* (0001)-oriented trigonal Au3Sb2 surface (P-3m1, trigonal), 8.2 Å film: PBEsol calculated E_gap 0.00 eV
* cubic Cu4SnPb7 (P-43m, cubic): PBEsol+D3 calculated E_gap 0.00 eV
* (010)-oriented orthorhombic ordered AlP0.2As0.2Sb0.6 surface (Imm2, orthorhombic), 6.3 Å film: HSE06 calculated E_gap 0.37 eV
* monoclinic ordered AgSnSi0.5Ge0.5Se4 (C2, monoclinic): LDA calculated E_gap 0.00 eV
* Mn2Fe2Co (Fmmm), (010) surface, 5.9 Å film: HSE06 calculated E_gap 0.00 eV
* (100)-oriented tetragonal IrZn8 surface (I4/mmm, tetragonal), 16.3 Å film: vdW-DF-cx calculated E_gap 0.00 eV
* Cs2Ga2As2O, (110) film, about 8 Å thick (on the ordered crystal's own axes): HSE06 calculated E_gap 1.99 eV
* beta-As2Te3 (R-3m), sheet, 1 layer: HISS+SOC calculated E_gap 0.97 eV [experiment: bulk As2Te3 (amorphous): optical gap = 0.83 eV (298 K, from (αħω)^1/2 extrapolation)]
* (110)-oriented orthorhombic antimony oxysulfide surface (Cmc2_1, orthorhombic), 14.8 Å film: HSEsol calculated E_gap 2.21 eV
* SrS3 (Aea2), (100) surface, 13.5 Å film: HSE06 calculated E_gap 2.19 eV
* Pb2CdSeTe2 (Imm2), (010) surface, 6.2 Å film: r2SCAN+SOC calculated E_gap 0.74 eV
* (10-10)-oriented trigonal In2GaAs2Sb surface (P-3m1, trigonal), 10.2 Å film: v2-sregTM calculated E_gap 0.00 eV
* Pt2ZnGa2, (100) film, about 14 Å thick (on the ordered crystal's own axes), with Al for the outermost Ga: HISS calculated E_gap 0.00 eV
* orthorhombic Co3PdZr2Si4 (C222, orthorhombic): MS-B86bl calculated E_gap 0.00 eV
* MgHf4N5, (001) slab, about 9 Å thick ({100} on the underlying cubic axes): optB86b-vdW calculated E_gap 0.00 eV
* (100)-oriented orthorhombic LiSrBi surface (Pnma, orthorhombic), 8.1 Å film: HSE06 (remark: doubtful: the cells may differ in a second way, such as a distortion that only some of them made, so their differences needn't come from the stated change) calculated E_gap 0.87 eV
* monoclinic HfV2SnS8 (Pm, monoclinic), 2D slab, 1 layer: HISS (remark: doubtful) calculated E_gap 0.60 eV
* Hg2Mg3ZnSSe5 (Cm): HSE12 calculated E_gap 2.14 eV
* MgZr2N (R3m): r2SCAN calculated E_gap 0.00 eV
* (10-11)-oriented rhombohedral Ta5Ni8 surface (R-3m, rhombohedral), 12.2 Å film: HSE06 calculated E_gap 0.00 eV
* tetragonal Sc3BiTe2 (I4/mmm, tetragonal): HSEsol calculated E_gap 0.00 eV
* tetragonal ordered Ba0.5Sr0.5TaIr (P4mm, tetragonal): vdW-DF-cx calculated E_gap 0.00 eV
* tetragonal HfMoO4 (I4_1/amd, tetragonal): HSE06 calculated E_gap 3.06 eV
* rhombohedral BiSbSe2Te (R3m, rhombohedral), 2D slab, 2 layers: r2SCAN+D4 calculated E_gap 0.92 eV [experiment: bulk BiSbSe2Te (phase not stated): band gap = 0.3 eV (single crystal, approximate, bulk gap of topological insulator)]
* Ir6NiRu (Cmmm): PBEsol calculated E_gap 0.00 eV
* (110)-oriented tetragonal Co2Pt2NiAl surface (P4mm, tetragonal), 3.8 Å film: HSE03 calculated E_gap 0.00 eV
* (100)-oriented tetragonal AgZn2BO4 surface (I-42m, tetragonal), 7.1 Å film: HSE03 calculated E_gap 1.86 eV
* orthorhombic La3Pd2Au3 (Cmcm, orthorhombic): LDA calculated E_gap 0.00 eV
* NbIr (Pmma): HISS calculated E_gap 0.00 eV [experiment: NbIr (phase not stated): band gap = 0 eV (a metal, no gap)]
* Ge5S2Se2Te (R3m), (11-20) surface, 3.9 Å film: HSE12+SOC calculated E_gap 1.73 eV
* orthorhombic Ag2HgSI2 (Cmc2_1, orthorhombic): RS-DDH calculated E_gap 2.46 eV
* Ca3Cu3AsPSb (P-62c): N12 calculated E_gap 0.00 eV